First-principles data

[MACE-MPA-0 (machine-learned potential)] Y3LuCo4C4 in I-42m: average volume per atom = 14.9 Å³/atom